We ran r²SCAN+rVV10 on a freestanding HfO₂ membrane with (1̄11) faces and 6 cation layers, derived from the monoclinic P21/c polymorph (with 2 H2O taken up on each face, doped with 1 Si for Hf per 44 Å² cell, dopants in the second cation layer) (remark: not checked against measurements) and found that its solution energy (taking up α-cristobalite and giving off monoclinic HfO2) is 1.854 eV per Si.
When a substrate-free Hf₀.₅Zr₀.₅O₂ film with a thickness of 6 cation layers, cut parallel to the (010) plane of the polar Pca21 crystal (polar axis c, Hf and Zr in alternate planes, 2×1 cell, bare, doped with 1 Si for Hf per 53 Å² cell, dopants in the middle layers) is calculated with one-shot HSE06 on r²SCAN+rVV10 orbitals and geometries (remark: not checked against measurements), the solution energy (taking up α-cristobalite and giving off monoclinic HfO2) is 1.084 eV per Si.